Simulation summary

[HSE] Mn4FePtNi4 (space group P4mm), +1.6% biaxial strain in the (001) plane: density of states within about 0.2 eV of the Fermi level = 0.183 states/eV per atom, spin polarisation near the Fermi level = 30.44 %, largest spin moment on one atom = 4.088 μB, energy relative to the unstrained cell = 3.116 meV/atom, mean in-plane stress, positive in tension = 2.421 GPa
[LDA] CoV (space group Pm-3m): density of states within about 0.2 eV of the Fermi level = 1.538 states/eV per atom, mean Fermi velocity = 2.336 10⁵ m/s, spin polarisation near the Fermi level = 26.19 %, largest spin moment on one atom = 0.977 μB, magnetocrystalline anisotropy (positive for an easy axis) = 0.000 meV/atom, magnetocrystalline anisotropy per volume (positive for an easy axis) = 0.000 MJ/m³
[r2SCAN-L] Al₅Cu₃Pt₂ (space group P4/mmm), +3.6% [110] uniaxial strain: density of states within about 0.2 eV of the Fermi level = 0.276 states/eV per atom
[OFR2] Co₂IrRu₃W₂ (space group Pmm2): density of states within about 0.2 eV of the Fermi level = 0.714 states/eV per atom
[r²SCAN] Al₄CuGdGe₂ (space group R3̄m), in the unit cell of GdAuAl₄Ge₂: density of states within about 0.2 eV of the Fermi level = 0.166 states/eV per atom, spin polarisation near the Fermi level = 6.20 %, largest spin moment on one atom = 7.117 μB
[GGA-PBEsol] A-type terbium(III) oxide, (0001) in-plane biaxial strain of -1% (remark: doubtful: the cells may be in different spin or electronic states, so their differences needn't come from the stated change): density of states within about 0.2 eV of the Fermi level = 2.457 states/eV per atom, energy relative to the unstrained cell = 0.766 meV/atom
[rev-vdW-DF2] ClSV (space group C2/m), -0.8% [010] uniaxial strain (remark: doubtful: the average over energy may be far from the value at the Fermi level itself, and can even change the other way): density of states within about 0.2 eV of the Fermi level = 0.690 states/eV per atom
[WC] NSc₄Si₂ (space group I4/mmm): density of states within about 0.2 eV of the Fermi level = 0.868 states/eV per atom
[r2SCAN-L] AlPd₂Pt (space group Fmmm), -1% [100] uniaxial strain: density of states within about 0.2 eV of the Fermi level = 0.580 states/eV per atom
[GGA-PBEsol] AuBiIn₂Sn (space group P3m1), +3% (0001) biaxial strain, out-of-plane dimension fixed: density of states within about 0.2 eV of the Fermi level = 0.488 states/eV per atom, energy relative to the unstrained cell = 16.05 meV/atom, mean in-plane stress, positive in tension = 3.021 GPa
[GGA-PBEsol] Nb7In (space group Cmmm), at 3 GPa: density of states within about 0.2 eV of the Fermi level = 0.756 states/eV per atom
[r²SCAN] NbRh₅ (space group Cmmm), (010) in-plane biaxial strain of -2.4%: density of states within about 0.2 eV of the Fermi level = 0.783 states/eV per atom, energy relative to the unstrained cell = 24.33 meV/atom, mean in-plane stress, positive in tension = -11.40 GPa
[PBEsol+SOC] Ir₈Mn (space group I4/mmm): density of states within about 0.2 eV of the Fermi level = 0.926 states/eV per atom, largest spin moment on one atom = 2.413 μB, largest orbital moment on one atom, in size = 0.111 μB
[WC] Rh₄Sc₃Zn (space group R3̄m): density of states within about 0.2 eV of the Fermi level = 0.300 states/eV per atom
[GGA-PBEsol] LaW2Si2C (space group P4/mmm): density of states within about 0.2 eV of the Fermi level = 0.420 states/eV per atom
[LDA] GeInTi₂ (space group P4/mmm): density of states within about 0.2 eV of the Fermi level = 0.549 states/eV per atom, mean Fermi velocity = 3.729 10⁵ m/s
[BLYP] HfRhAgSn (space group F-43m): density of states within about 0.2 eV of the Fermi level = 0.385 states/eV per atom, mean Fermi velocity = 3.323 10⁵ m/s
[LDA] Hf6PtAl2 (space group P-62m), -0.8% uniaxial strain along [1-100]: density of states within about 0.2 eV of the Fermi level = 0.910 states/eV per atom
[r2SCAN+rVV10] Se₃Ti₂ (space group P2₁/m) (remark: doubtful: the average over energy may be far from the value at the Fermi level itself, and can even change the other way): density of states within about 0.2 eV of the Fermi level = 0.424 states/eV per atom
[TM] La₃RhSe₂ (space group I4/mmm): density of states within about 0.2 eV of the Fermi level = 0.812 states/eV per atom
[r2SCAN+D3(BJ)] CS₂TaV (space group P3m1): density of states within about 0.2 eV of the Fermi level = 0.292 states/eV per atom
[HSEsol] MnNi7 (space group Fm-3m), at 16 GPa: density of states within about 0.2 eV of the Fermi level = 0.404 states/eV per atom, spin polarisation near the Fermi level = -48.38 %, largest spin moment on one atom = 3.752 μB
[LDA] AsIn₃P₂ (space group I4/mmm): density of states within about 0.2 eV of the Fermi level = 0.533 states/eV per atom
[LDA] Co₅P₂Y₂ (space group P4/mmm) (remark: doubtful): density of states within about 0.2 eV of the Fermi level = 0.793 states/eV per atom